Calculated properties

r2SCAN gives orthorhombic TmCo2Ga3 (Cmcm) (remark: 4f moments left out) a magnetic moment per atom of 0.00 μB per atom. HSE06 predicts that monoclinic Na3NbO4 (C2/m) has a magnetic moment per atom of 0.00 μB per atom. HSE06 gives tetragonal CaTi4O9 (P4/n) a magnetic moment per atom of 0.00 μB per atom. r2SCAN+rVV10 gives orthorhombic KTiNbO5 (Pnma) a magnetic moment per atom of 0.00 μB per atom. r2SCAN predicts that monoclinic Sr3Al2Ge4 (C2/m) has a magnetic moment per atom of 0.00 μB per atom. r2SCAN predicts that rhombohedral KSc3Se4 (R-3m) has a magnetic moment per atom of 0.00 μB per atom. r2SCANh predicts that LuTa7O19 (P-6c2) has a magnetic moment per atom of 0.00 μB per atom. r2SCAN gives tetragonal Zr2CdTl (P4/mmm) a magnetic moment per atom of 0.00 μB per atom. r2SCAN gives monoclinic ordered Mg0.25Zn0.75O (Cm) a magnetic moment per atom of 0.00 μB per atom. r2SCAN+rVV10 predicts that rhombohedral Li2BaMg2Si2 (R-3m) has a magnetic moment per atom of 0.00 μB per atom. r2SCAN gives rhombohedral Li5ZnTl (R3m) a magnetic moment per atom of 0.00 μB per atom. r2SCAN+D4 predicts that 2H-WSe2 (P63/mmc) has a magnetic moment per atom of 0.00 μB per atom.